Calculated properties

According to RPBE on rescaled PBEsol geometries, the Cd impurity on the (111) surface of cubic Ni (space group Fm-3m) (Cd adsorbed at a threefold hcp site on the terrace, one every 7.3 Å along the step direction, unreconstructed (332) vicinal with 11.3 Å wide terraces and close-packed type-B steps (triangular microfacets)) has a μ(Cd) of 0.0 μB.